Simulation summary

DFT (r2SCAN) gives PdHf (space group Cmcm, no. 63) a Hf 5d contribution to N(EF) in states per eV per Hf atom of 0.75 and a Pd 4d contribution to N(EF) in states per eV per Pd atom of 0.11. DFT (r2SCAN) gives Pd4PtZn3 (space group Pmmm) a Pd 4d contribution to N(EF) in states per eV per Pd atom of 0.22, a Pt 5d contribution to N(EF) in states per eV per Pt atom of 0.50 and a Zn 3d contribution to N(EF) in states per eV per Zn atom of 0.008. DFT (r2SCAN) predicts that TaYGe (space group I4/mmm, no. 139) has an Y 4d contribution to N(EF) in states per eV per Y atom of 0.52, a Ta 5d contribution to N(EF) in states per eV per Ta atom of 0.74, a Ge 4s contribution to N(EF) in states per eV per Ge atom of 0.007 and a Ge 4p contribution to N(EF) in states per eV per Ge atom of 0.19. DFT (r2SCAN) predicts that Al2Au9Ca3 (space group Immm, no. 71) has a Ca 3d contribution to N(EF) in states per eV per Ca atom of 0.25, an Au 5d contribution to N(EF) in states per eV per Au atom of 0.061 and an Al 3p contribution to N(EF) in states per eV per Al atom of 0.43. DFT (r2SCAN) gives AlAu8 (space group I4/mmm, no. 139) an Au 5d contribution to N(EF) in states per eV per Au atom of 0.094 and an Al 3p contribution to N(EF) in states per eV per Al atom of 0.46. DFT (r2SCAN) gives GaCo8Fe4Ge3 (space group R-3m, no. 166) a Fe 3d contribution to N(EF) in states per eV per Fe atom of 0.061, a Co 3d contribution to N(EF) in states per eV per Co atom of 0.12, a Ga 4s contribution to N(EF) in states per eV per Ga atom of 0.032, a Ga 4p contribution to N(EF) in states per eV per Ga atom of 0.19, a Ge 4s contribution to N(EF) in states per eV per Ge atom of 0.032 and a Ge 4p contribution to N(EF) in states per eV per Ge atom of 0.20. DFT (r2SCAN) gives SnPd5Sc6 (space group Cmmm, no. 65) a Sc 3d contribution to N(EF) in states per eV per Sc atom of 0.71, a Pd 4d contribution to N(EF) in states per eV per Pd atom of 0.22, a Sn 5s contribution to N(EF) in states per eV per Sn atom of 0.037 and a Sn 5p contribution to N(EF) in states per eV per Sn atom of 0.43. DFT (r2SCAN) gives RhZr3 (space group I-42m, no. 121) a Zr 4d contribution to N(EF) in states per eV per Zr atom of 1.17 and a Rh 4d contribution to N(EF) in states per eV per Rh atom of 0.37.